DFT results

crystal  space group  method  cell volume per atom [A^3/atom]
LiLaAg4Ge4  P4mm  MACE-MPA-0 (machine-learned potential)  21.4
In2AlAsSb2  P3m1  LDA  29.5